Computed values

Task: estimate the r2SCAN result for tetragonal Fe2TbGe2 (space group I4/mmm).
Answer: colour CIELAB (L*) 73, colour CIELAB (a*) 4, colour CIELAB (b*) 5 and colour CIELAB (C*) 6

Task: estimate the r2SCAN result for cubic Zn2TiSc (space group Fm-3m).
Answer: colour CIELAB (L*) 72, colour CIELAB (a*) 6, colour CIELAB (b*) -5 and colour CIELAB (C*) 8

Task: estimate the r2SCAN result for tetragonal Mg2Sb (space group I4/mmm).
Answer: colour CIELAB (L*) 75, colour CIELAB (a*) 6, colour CIELAB (b*) -2 and colour CIELAB (C*) 6

Q: What does r2SCAN give for rhombohedral Ir4Hf3Mg (space group R-3m)?
A: The colour CIELAB (L*) is 70, the colour CIELAB (a*) is 5, the colour CIELAB (b*) is 5 and the colour CIELAB (C*) is 7.

Task: estimate the r2SCAN result for cubic ZnRhCoV (space group F-43m).
Answer: colour CIELAB (L*) 84, colour CIELAB (a*) -1, colour CIELAB (b*) 2 and colour CIELAB (C*) 2

Q: What does r2SCAN give for SrNiCuGa (space group R3m)?
A: The colour CIELAB (L*) is 77, the colour CIELAB (a*) is 2, the colour CIELAB (b*) is 3 and the colour CIELAB (C*) is 3.

Task: estimate the r2SCAN result for tetragonal Al7AuSr2 (space group P-4m2).
Answer: colour CIELAB (L*) 82, colour CIELAB (a*) -1, colour CIELAB (b*) -1 and colour CIELAB (C*) 1

Q: What does r²SCAN+rVV10 give for orthorhombic PbLa2Sb (space group Cmcm)?
A: The colour CIELAB (L*) is 70, the colour CIELAB (a*) is 3, the colour CIELAB (b*) is -2 and the colour CIELAB (C*) is 4.

Task: estimate the r2SCAN result for orthorhombic SnGaAg2Sr (space group Imm2).
Answer: colour CIELAB (L*) 80, colour CIELAB (a*) -2, colour CIELAB (b*) -3 and colour CIELAB (C*) 3

Q: What does r2SCAN give for cubic ZnIrRhFe (space group F-43m)?
A: The colour CIELAB (L*) is 82, the colour CIELAB (a*) is 0.00, the colour CIELAB (b*) is -2 and the colour CIELAB (C*) is 2.

Q: What does r2SCAN give for Ti3Ta3Sb2 (space group R32)?
A: The colour CIELAB (L*) is 79, the colour CIELAB (a*) is -2, the colour CIELAB (b*) is 3 and the colour CIELAB (C*) is 3.

Q: What does r2SCAN give for orthorhombic Au3PtY2 (space group Pmm2)?
A: The colour CIELAB (L*) is 72, the colour CIELAB (a*) is 13, the colour CIELAB (b*) is 7 and the colour CIELAB (C*) is 15.

Task: estimate the r2SCAN result for orthorhombic Hg2Rb (space group Imma).
Answer: colour CIELAB (L*) 52, colour CIELAB (a*) 5, colour CIELAB (b*) -21 and colour CIELAB (C*) 22

Task: estimate the r2SCAN result for Ba2Zn3InGe4 (space group P-4m2).
Answer: colour CIELAB (L*) 78, colour CIELAB (a*) 1, colour CIELAB (b*) -4 and colour CIELAB (C*) 4

Q: What does r2SCAN give for orthorhombic AgPrAs2 (space group Pnma)?
A: The colour CIELAB (L*) is 73, the colour CIELAB (a*) is 1, the colour CIELAB (b*) is -2 and the colour CIELAB (C*) is 2.

Q: What does r2SCAN give for orthorhombic GaNi2Ca2C (space group Immm)?
A: The colour CIELAB (L*) is 74, the colour CIELAB (a*) is -1, the colour CIELAB (b*) is 5 and the colour CIELAB (C*) is 5.

Q: What does r2SCAN give for BaCa3Rh (space group Imm2)?
A: The colour CIELAB (L*) is 75, the colour CIELAB (a*) is 2, the colour CIELAB (b*) is 3 and the colour CIELAB (C*) is 3.

Q: What does r2SCAN give for CaMgAgSn2 (space group I-4m2)?
A: The colour CIELAB (L*) is 75, the colour CIELAB (a*) is -5, the colour CIELAB (b*) is 4 and the colour CIELAB (C*) is 7.

Q: What does r2SCAN give for monoclinic Ca2BaGe2 (space group P21/m)?
A: The colour CIELAB (L*) is 74, the colour CIELAB (a*) is -3, the colour CIELAB (b*) is -3 and the colour CIELAB (C*) is 4.

Q: What does r2SCAN give for tetragonal SnCu4Ca2As3 (space group P-4m2)?
A: The colour CIELAB (L*) is 67, the colour CIELAB (a*) is 3, the colour CIELAB (b*) is -4 and the colour CIELAB (C*) is 5.

Task: estimate the r2SCAN result for tetragonal Zn12Tb (space group I4/mmm).
Answer: colour CIELAB (L*) 85, colour CIELAB (a*) -2, colour CIELAB (b*) -4 and colour CIELAB (C*) 5

Q: What does r2SCAN give for orthorhombic SnAg5Sr6 (space group Cmmm)?
A: The colour CIELAB (L*) is 76, the colour CIELAB (a*) is 0.00, the colour CIELAB (b*) is 6 and the colour CIELAB (C*) is 6.

Task: estimate the r2SCAN result for Ti2CuZn (space group P4/mmm).
Answer: colour CIELAB (L*) 77, colour CIELAB (a*) 2, colour CIELAB (b*) 2 and colour CIELAB (C*) 3

Q: What does r2SCAN give for tetragonal Pt2Pd4La2Si (space group I4/mmm)?
A: The colour CIELAB (L*) is 75, the colour CIELAB (a*) is 3, the colour CIELAB (b*) is 2 and the colour CIELAB (C*) is 4.

Q: What does r2SCAN give for tetragonal Zn5Ba2Si3 (space group P4mm)?
A: The colour CIELAB (L*) is 77, the colour CIELAB (a*) is 0.00, the colour CIELAB (b*) is -3 and the colour CIELAB (C*) is 3.

Task: estimate the r²SCAN+rVV10 result for rhombohedral Cd4KAs3 (space group R-3m).
Answer: colour CIELAB (L*) 64, colour CIELAB (a*) 6, colour CIELAB (b*) -8 and colour CIELAB (C*) 10

Task: estimate the r2SCAN result for monoclinic In5Rh2 (space group C2/m).
Answer: colour CIELAB (L*) 78, colour CIELAB (a*) 2, colour CIELAB (b*) 3 and colour CIELAB (C*) 4

Q: What does r2SCAN give for tetragonal GaFeIr2 (space group I4/mmm)?
A: The colour CIELAB (L*) is 78, the colour CIELAB (a*) is 1, the colour CIELAB (b*) is -2 and the colour CIELAB (C*) is 2.

Task: estimate the r2SCAN result for rhombohedral Ga8Zn6Mg (space group R-3).
Answer: colour CIELAB (L*) 94, colour CIELAB (a*) -1, colour CIELAB (b*) 1 and colour CIELAB (C*) 1

Task: estimate the r2SCAN result for Zr2AlSn3 (space group Amm2).
Answer: colour CIELAB (L*) 77, colour CIELAB (a*) 0.00, colour CIELAB (b*) -1 and colour CIELAB (C*) 1

Q: What does r2SCAN give for orthorhombic Au10Pt2Ca (space group Fmmm)?
A: The colour CIELAB (L*) is 81, the colour CIELAB (a*) is 0.00, the colour CIELAB (b*) is 6 and the colour CIELAB (C*) is 6.

Q: What does r2SCAN give for cubic In4LaCa (space group F-43m)?
A: The colour CIELAB (L*) is 80, the colour CIELAB (a*) is 3, the colour CIELAB (b*) is -2 and the colour CIELAB (C*) is 4.